cubic Al4CuNi3 in Im-3m, no. 229, neutral nickel vacancy (V_Ni), 32-atom supercell, referenced to the pure elements | r2SCAN | E_form 1.30 eV
trigonal AlGaPSb in P3m1, no. 156, neutral antimony-on-phosphorus antisite (Sb_P) (site 1 of 3), 48-atom supercell, referenced to the pure elements | MS-PBEl (remark: doubtful: it includes the strain energy of another functional's geometry) | E_form 0.70 eV
orthorhombic HgBa2S3 in Pnma, no. 62, neutral sulfur vacancy (V_S) (site 2 of 3), 48-atom supercell, referenced to the pure elements | r2SCAN | E_form 2.08 eV
monoclinic Zn3HgS4 in Pm, no. 6, neutral sulfur self-interstitial (S_i), 32-atom supercell, referenced to the pure elements | MACE-MPA-0 (machine-learned potential) | E_form 1.56 eV
monoclinic Pb3Mg2S4Se in C2/m, no. 12, neutral magnesium vacancy (V_Mg), 30-atom supercell, referenced to the pure elements | r2SCAN | E_form 3.97 eV
orthorhombic Zr3HfO8 in C222, no. 21, neutral hafnium self-interstitial (Hf_i), 36-atom supercell, referenced to the pure elements | HSE06 (remark: doubtful: a label or description may not fit the structure that was computed) | E_form 4.37 eV
AsNbO4 in P-1, neutral Nb-on-As antisite, 36-atom cell, from the pure elements | r²SCAN+D3(BJ) | E_form -1.11 eV
hexagonal Bi2RuSc6 in P-62m, no. 189, neutral ruthenium-on-bismuth antisite (Ru_Bi), 27-atom supercell, referenced to the pure elements | r²SCAN+SOC (remark: doubtful: it includes the strain energy of another functional's geometry) | E_form 1.22 eV
ZrCo2Zn in P4/mmm, neutral Co vacancy, 32-atom cell, from the pure elements | HSE06 (remark: doubtful: it includes the strain energy of another functional's geometry) | E_form 1.04 eV
MgPb3Se2Te2 in R3m, neutral Te-on-Pb antisite (site 2 of 3), 32-atom cell, from the pure elements | r2SCAN | E_form 2.22 eV
tetragonal Sn3Ag12Mg in P4/mmm, no. 123, neutral silver vacancy (V_Ag) (site 4 of 5), 32-atom supercell, referenced to the pure elements | PBEsol | E_form 0.77 eV
tetragonal AgRhCa2N in P4/mmm, no. 123, neutral silver vacancy (V_Ag), 30-atom supercell, referenced to the pure elements | r2SCAN | E_form 0.49 eV
Sr2Rh4GeSb3 in P-4m2, neutral Rh vacancy (site 1 of 3), 30-atom cell, from the pure elements | SCAN+rVV10 (remark: doubtful: it includes the strain energy of another functional's geometry) | E_form 1.17 eV
monoclinic Zn4MgS3Te2 in Cm, no. 8, neutral tellurium vacancy (V_Te) (next to 3 Mg and 1 Zn), 30-atom supercell, referenced to the pure elements | SCAN+rVV10 (remark: doubtful: it includes the strain energy of another functional's geometry) | E_form 2.12 eV
tetragonal Pd4Sr2Ge3Si in P-4m2, no. 115, neutral germanium vacancy (V_Ge) (5-fold site), 30-atom supercell, referenced to the pure elements | r2SCAN | E_form 1.59 eV
tetragonal Al8NiZr2 in P4/mmm, no. 123, neutral aluminum vacancy (V_Al) (site 3 of 3), 44-atom supercell, referenced to the pure elements | r²SCAN+rVV10 (remark: doubtful) | E_form 1.50 eV
cubic AlIrTaLi in F-43m, no. 216, neutral tantalum vacancy (V_Ta), 32-atom supercell, referenced to the pure elements | r2SCAN | E_form 3.02 eV
tetragonal CoTa2Ti2 in I4/mmm, no. 139, neutral tantalum-on-cobalt antisite (Ta_Co), 25-atom supercell, referenced to the pure elements | SOGGA (remark: doubtful: it includes the strain energy of another functional's geometry) | E_form 0.99 eV
tetragonal Ag3Pd12V in P4/mmm, no. 123, neutral palladium vacancy (Vac_Pd) (site 2 of 5), 32-atom supercell, referenced to the pure elements | PBEsol | E_form 1.26 eV
trigonal Cu6CaSb4 in P3, no. 143, neutral antimony vacancy (V_Sb) (7-fold site), 33-atom supercell, referenced to the pure elements | PET-MAD-S 1.6 (machine-learned potential) | E_form 0.96 eV
Cd2Zn3S3Se2 in Cm, neutral S vacancy (next to 4 Zn), 30-atom cell, from the pure elements | GAM (remark: doubtful: it includes the strain energy of another functional's geometry) | E_form 3.10 eV
monoclinic Hg7Se3Te4 in Cm, no. 8, neutral mercury vacancy (V_Hg) (site 1 of 7), 42-atom supercell, referenced to the pure elements | PET-OMat-S (machine-learned potential) | E_form 1.47 eV
monoclinic AlGa4InAs6 in Pm, no. 6, neutral indium vacancy (V_In), 48-atom supercell, referenced to the pure elements | PET-MAD-S 1.6+D3(BJ) (machine-learned potential) | E_form 3.18 eV
monoclinic AlIn3N2As2 in Pm, no. 6, neutral arsenic-on-indium antisite (As_In) (site 2 of 6), 32-atom supercell, referenced to the pure elements | PBEsol | E_form 0.80 eV